DFT results

| crystal | space group | system | functional | volume [Å³ per atom] |
|---|---|---|---|---|
| monoclinic CuSb | #11 | under 8 GPa pressure | r2SCAN | 17.4 |